Computed values

We ran DFT-r2SCAN on iridium diffusing interstitially in NiSi (space group Pnma) (lattice parameters b < a < c) (remark: not checked against measurements) and found that its migration energy along [010] is 3.25 eV, its upper bound on the migration barrier within the (001) plane is 3.57 eV, its upper-bound activation energy for migration in three dimensions is 3.67 eV, its formation energy of the highest transition state for Ir migration, referenced to bulk Ir is 3.43 eV, its ΔE (true interstitial − most stable form, on a host atom's site) is 2.17 eV and its migration barrier for purely interstitial diffusion, without occupying a host lattice site is 1.60 eV.

We ran DFT-PBEsol on the band of the symmetric C-H stretch of CH3 bonded to C (6 modes per cell) at the reacting site after the step O-H* + Hf(NEt2)4 → O-Hf(NEt2)3* + HNEt2 on alpha-cristobalite SiO2 (101) surface carrying 4.9 × 10¹⁴ single silanols/cm² (computational cell 1.6 nm² in area) (remark: not checked against measurements; the product may have lower forms; rough, from few k-points) and found that its per-cell infrared absorption intensity summed over x and y in the surface plane is 110 km/mol.

We ran r2SCAN with HSE06 band edges on dysprosium-site gold in cubic Dy2O3 (24d Wyckoff site with 6 oxygen neighbors, average site–O distance 2.28 Å) (remark: a further charge may be stable) and found that its q_max (stable charge states) is 2 e and its q_min (lowest stable charge state) is -4 e.

When one impact of a neutral 25 eV Cl atom on Si(100)-(2×1), with one Br on each dimer atom (incident along the normal, on a line that passes 0.93 Å from Br 2.1 Å above the top and 0.70 Å from Si at the top, slab at 0 K, at the moment of the greatest force on the projectile) is calculated with DFT-r2SCAN (remark: not checked against measurements; one trajectory, not a mean), the potential energy referenced to the undisturbed surface and a distant projectile is 10.90 eV.

We ran ωB97X-D3(BJ) on the reactant complex of the gas-phase ligand exchange SiH3N(CH3)2 + In(CH3)3 → SiH2(CH3)(N(CH3)2) + InH(CH3)2 (2S+1 = 1) and found that its Si–H separation for the bond that undergoes scission in the reaction is 1.48 Å, its Si-H Mayer bond order (bond broken by the reaction) is 0.96, its In–C separation for the bond that undergoes scission in the reaction is 2.17 Å, its In-C Mayer bond order (bond broken by the reaction) is 1.04, its silicon–carbon distance for the bond that the reaction forms is 3.52 Å and its Mayer bond order for the silicon–carbon bond established in the course of the reaction is 0.03.

When the etch step (*Ge)2Ge(OH)2 + H2O(g) + NH3(g) → (*Ge)Ge(OH)3 + *GeH + NH3(g) (H2O breaking the Ge-Ge back bond, with NH3 as the proton's relay; once the site has reacted with 1 H2O) on Ge(111):H (1 H per top Ge) (simulation box with 1.25 nm² in-plane area) is calculated with HSE06-D3(BJ)//r2SCAN+rVV10 with a ωB97M-V cluster correction (remark: r2SCAN+rVV10 missed its lab check on barriers; a higher saddle may lie on the way; the saddle covers only a later part of the step), the activation barrier relative to the adsorbed reactants is 2.09 eV and the E_TS (relative to separated reactants) is 1.19 eV.

When a surface Ru atom (bonded to 9 Ru, and to O of the adsorbate; 0.1 Å above the adsorbate-free surface's top heavy atom) beside intact adsorbed Hf(MeCp)2Me(OMe) on bare Ru(0001) (coverage 0.63 per nm²) is calculated with r2SCAN on r2SCAN+rVV10 geometries (remark: partly dissociated, with a bond stretched by over 18%; at best metastable, as a reacted form is lower), the ground-state QTAIM charge of Ru is 0.03 e and the q_Bader(Ru) with the core hole (hole charge included) is -0.24 e.

When O at an interstitial site near the interface between (1-100)-oriented 4H-SiC and its SiO2 overlayer (4H-SiC side of interface 2, 1.8 Å deep, C_1Si_1 in the +2 state, Si_3 in the -2 state) is calculated with HISS (remark: one site in one model; includes a wider rearrangement of the stack; the defect moves or rebonds away from this site; the same calculation in HSE06 missed its lab check), the effective correlation energy U_eff at charge state +1 is 0.36 eV, the effective correlation energy U_eff at charge state 0 is 5.58 eV and the effective correlation energy U_eff at charge state -1 is -3.00 eV.